| Formula | Symmetry | System | Functional | Remark | Formation energy [eV] |
|---|---|---|---|---|---|
| BaPtIrGe2 | I-4m2, tetragonal | neutral Ir vacancy, vs. pure elements, 25 atoms/cell | N12 | doubtful: it includes the strain energy of another functional's geometry | 1.18 |
| ScIn4AlN6 | C2 | neutral Al-on-In antisite (site 4 of 4), 36-atom cell, from the pure elements | GGA-PBEsol | - | -2.64 |
| ordered WGe0.5Si1.5 | P2_1/m, monoclinic | neutral W vacancy (next to 2 Ge and 8 Si), vs. pure elements, 24 atoms/cell | GGA-PBEsol | - | 2.79 |
| ordered InP0.8Sb0.2 | Cm, monoclinic | neutral In vacancy (site 5 of 5), vs. pure elements, 30 atoms/cell | r²SCAN | - | 4.45 |
| Hf6Zr2N | Fm-3m, cubic | neutral Hf vacancy, vs. pure elements, 36 atoms/cell | MS1 | doubtful | 2.61 |
| PtCuAl | P-3m1 | neutral Cu vacancy (site 2 of 2), 36-atom cell, from the pure elements | GGA-PBEsol | doubtful | 0.11 |
| Y3Sc5N8 | P2/m, monoclinic | neutral antisite Sc on the Y sublattice (site 3 of 3), vs. pure elements, 32 atoms/cell | PET-OMat-S (machine-learned potential) | - | -0.43 |
| MgNi | P6_3/mmc, hexagonal | neutral Ni vacancy, in the nickel-rich limit, using a cell of 36 atoms | DFT-LDA | doubtful: it includes the strain energy of another functional's geometry | 1.27 |
| Tl2PbHfSe4 | C2/c, monoclinic | neutral antisite Tl on the Pb sublattice, vs. pure elements, 32 atoms/cell | r²SCAN | - | 1.00 |
| MnCo7 | Fm-3m, cubic | neutral C interstitial, in the cobalt-rich limit, using a cell of 32 atoms | r²SCAN | - | 1.12 |
| CuSn2SeS3 | R-3m, rhombohedral | neutral C interstitial, vs. pure elements, 28 atoms/cell | GGA-PBEsol | - | 2.83 |
| ordered Cd0.6Hg0.4Te | Cm, monoclinic | neutral antisite Cd on the Hg sublattice, vs. pure elements, 30 atoms/cell | GGA-PBEsol | - | -0.47 |
| ordered In0.625Al0.375P0.125Sb0.875 | Pm, monoclinic | neutral Sb vacancy (site 2 of 7), vs. pure elements, 32 atoms/cell | GGA-PBEsol | - | 2.30 |
| ZnTe | R-3m | neutral Te vacancy, 28-atom cell, Te-rich | r²SCAN+rVV10 | - | 2.42 |
| ScBi3O6 | P2_1/c, monoclinic | neutral Bi vacancy (6-fold site), vs. pure elements, 40 atoms/cell | SevenNet-0 (machine-learned potential) | - | 2.93 |
| LiCa2NSe | P4/mmm, tetragonal | neutral Xe interstitial, vs. pure elements, 40 atoms/cell | HSE | doubtful: it includes the strain energy of another functional's geometry | 6.70 |
| ZrIr2Cu | P4/mmm, tetragonal | neutral C interstitial, vs. pure elements, 32 atoms/cell | r²SCAN | doubtful | -0.01 |
| HfRh6Ga | P4/mmm, tetragonal | neutral antisite Rh on the Hf sublattice, vs. pure elements, 32 atoms/cell | r²SCAN+D3(BJ)-ATM | - | 3.28 |
| ordered PbS0.25Se0.75 | P2_1/m, monoclinic | neutral S vacancy, vs. pure elements, 32 atoms/cell | HSE | - | 2.23 |
| Ba2LuBiO6 | C2/m, monoclinic | neutral Ba vacancy, vs. pure elements, 30 atoms/cell | HSE | doubtful: it includes the strain energy of another functional's geometry | 10.71 |
| LiRuO3 | C2/m, monoclinic | neutral antisite Ru on the Li sublattice, vs. pure elements, 30 atoms/cell | MACE-MPA-0 (machine-learned potential) | - | 1.85 |
| MgTi2Pt2CuZn2 | P-4m2, tetragonal | neutral antisite Zn on the Ti sublattice, vs. pure elements, 32 atoms/cell | HSE | doubtful: it includes the strain energy of another functional's geometry | 0.83 |
| ordered V3Sn0.5Ge0.5 | Pm-3, cubic | neutral Ge vacancy, vs. pure elements, 32 atoms/cell | PET-OMAD-S (machine-learned potential) | - | 4.67 |
| Hf3ZrC3N | Cm | neutral N vacancy (next to 3 Hf and 3 Zr), 48-atom cell, from the pure elements | PET-MAD-S 1.6 (machine-learned potential) | - | 3.59 |